First-principles data

r2SCAN meta-GGA predicts that an O atom (bonded to 3 In and 1 Ga; 3.24 Å from the defect) at an O vacancy (charge 0; the missing O was bonded to 3 In and 1 Zn; nearest metals Zn at 1.6 Å, In at 1.6 Å, In at 2.3 Å, In at 2.5 Å and Ga at 3.6 Å) in am-InGaZnO4 (remark: not checked against measurements; a learned potential made the glass; with the core hole its sign may differ) has an initial-state O 1s binding-energy shift (relative to its element's mean in the defect-free film) of 0.16 eV and an initial-state O 1s binding-energy shift (relative to the same atom without the defect) of -0.09 eV.